DFT results

Within SevenNet-0 (machine-learned potential), Sn2CGe [No. 160] (remark: doubtful: it relaxed to a cell whose proportions differ from the given one's by over 8%) is found to have a single-crystal elastic constant C44 of 16.89 GPa.